DFT results

At the PET-OMat-S (machine-learned potential) level, trigonal Cu2GeS3 (P31m, trigonal) shows a Hill shear modulus of 18.58 GPa, a Young's modulus (Voigt–Reuss–Hill average) of 51.03 GPa, an elastic stiffness constant C11 of 90.49 GPa, an elastic stiffness constant C12 of 63.89 GPa, an elastic stiffness constant C13 of 41.74 GPa and an elastic stiffness constant C33 of 129.6 GPa.
According to r2SCAN meta-GGA, rhombohedral ordered Mg0.4Hg0.2Zn0.4Se (R3m, rhombohedral) (ε = +3% along [11-20], all other strain components zero) (remark: without LO-TO splitting) has a highest Γ-point phonon frequency of 314 cm⁻¹.
According to DFT (PBEsol), cubic MnZrF6 (Fm-3m) (+1% biaxial strain in the (001) plane) has a largest single-site spin moment (m_max) of 4.353 μB, a strain energy per atom of 1.899 meV/atom and an avg. in-plane stress (+ = tension) of 1.699 GPa.
According to r2SCAN meta-GGA, CuF3 (R-3c) (+2.4% biaxial strain in the (10-10) plane) (remark: without LO-TO splitting) has a highest Γ-point phonon frequency of 572 cm⁻¹.